reaction Mo(PhMe)2* + O* → Mo(PhMe)* + cyclo[C(CH3)(O)CHCHCHCHCH]* on Mo(110) by harmonic transition-state theory on rev-vdW-DF2 (remark: this method missed its lab check on barriers; an adsorbate's ring lies on the surface, and has nearly left its metal; the path may rise further; only an estimate, as no saddle converged) → log10 of the reverse rate constant in s⁻¹ at 300 °C, per site at unit coverages -10.9
the reaction Rh(cyclo[C(CHCH3)CHCHCHCH])(chd)* → Rh(chd)* + cyclo[C(CHCH3)CHCHCHCH]* on Rh(100), chd: 1,3-cyclohexadiene by harmonic transition-state theory on RPBE//rev-vdW-DF2 (remark: the barrier may be far too high, as the path may not begin at the reactant's lowest pose; the path may not begin at the reactant's pose; DFT didn't follow the whole path) → log10 of the reverse rate constant in s⁻¹ at 300 °C, per site at unit coverages 6.2